We ran r²SCAN on a Zn atom (bonded to 4 O; 3.89 Å from the defect) at an O vacancy holding one H (charge -1; as H on metal; the missing O was bonded to 2 In and 1 Ga; nearest metals Ga at 1.6 Å, In at 1.7 Å, In at 2.4 Å, Zn at 3.3 Å and Zn at 3.7 Å) in amorphous phase of In-Ga-Zn-O with 5:1:6 cation stoichiometry (remark: not checked against measurements; a learned potential made the glass; it may ionize in a larger cell; metals trap two of the electrons, and in HSE06 such forms are almost never as stable as charge +1; without the cell's charged background, about 0.2 eV higher per unit of positive charge; with the core hole its sign may differ) and found that its initial-state Zn 1s core-level binding energy shift relative to the Zn average in the defect-free film is -0.14 eV and its initial-state chemical shift of the Zn 1s XPS binding energy from the same atom's defect-free value is -0.10 eV.
We ran GGA-PBEsol on a 4-atom Fe cluster on bare RuO2(110) (lowest heaped or upright form) (remark: the slab's magnetism may be an artefact) and found that its shortest Fe-Fe bond length in the cluster is 2.27 angstrom, its shortest distance to a surface O atom is 1.84 angstrom, its net atomic charge summed over the cluster, Bader method is 1.95 e, its ms of the cluster (Hirshfeld, net) is 11.0 Bohr magnetons and its metal–support adhesion energy of the whole cluster, with the free cluster held in its adsorbed shape (positive if bound) is 9.18 eV.
When atomic N adsorbed on hydroxylated α-Al2O3(0001), with 5.1 terminal OH and 5.1 bridging OH per nm² (coverage of 0.73 nm⁻²) is calculated with ωB97M-V//r²SCAN+rVV10 (remark: not checked against measurements; at best metastable, as a reacted form is lower in r2SCAN+rVV10), the adsorption energy (negative if bound) is -0.08 eV and the adsorption energy referenced to half a gas-phase N2 molecule is 4.93 eV.
When interstitial Si near the interface of SiO2 on Si(001) (model 3) (5.4 Å into Si from interface 1, 4 Si bonds at q = +2, 4 Si bonds at q = -1) is calculated with HSE06 (remark: one site in one model; one charge is only metastable; the defect moves or rebonds away from this site; this method missed its lab check), the (0/-1) charge transition level above the Si VBM is 1.23 eV, the trap depth below the Si conduction band, 0/-1 transition is -0.11 eV, the 0/-1 trap level above the valence band edge of amorphous SiO2 is 4.64 eV and the EC − Et (0/-1, a-SiO2) is 2.83 eV.